Simulation summary

Q: What does r2SCAN give for the point defect V_Cl⁰ in trigonal RbCdIrCl6 (No. 149) (27 atoms per supercell)?
A: The cell spin magnetic moment is 1 Bohr magnetons and the maximum site-projected spin moment is 0.625 Bohr magnetons.

Q: What does rVV10 give for Sb substituting for Sn (site 1 of 2) in MgSnO2 (Pmm2) (1 in 6) (remark: doubtful)?
A: The energy of substitution is 1.43 eV.

Task: estimate the DD-r²SCANH result for Rb2CrF5 (P4/mmm).
Answer: theoretical maximum gap around the Fermi energy 10.21 eV, theoretical occupied-unoccupied gap 10.21 eV and maximum site-projected spin moment 2.607 Bohr magnetons

Q: What does HSE06 give for Y2FeAl4Ga2 (I4/mmm)?
A: The D(E) averaged from about 0.4 eV below to about 0.4 eV above E_F is 0.268 states/eV per atom, the spin polarization near E_F is -14.73 % and the maximum site-projected spin moment is 2.702 Bohr magnetons.

Task: estimate the PBEsol result for Li4Tl2ICl5 (I-42m).
Answer: theoretical band gap 3.25 eV

Q: What does SCAN+rVV10 give for the (10-10) surface plane of hexagonal YPd2Si (No. 194) (3.7 Å slab)?
A: The work function φ is 3.63 eV.

Q: What does HSE06 give for triclinic Li6TaNb4VCo6Al6 (No. 1)?
A: The atomic volume is 13.0 A^3/atom.

Q: What does r²SCAN+rVV10 give for the (001) surface plane of orthorhombic dilead trioxide (No. 62) (5.9 Å slab)?
A: The electron affinity χ is 3.92 eV.